trigonal HfV2SSe5 in P3m1
functional: r2SCAN
density of states within about 0.2 eV of the Fermi level: 0.425 states/eV per atom
spin polarisation near the Fermi level: 78.85 %
largest spin moment on one atom: 1.358 μB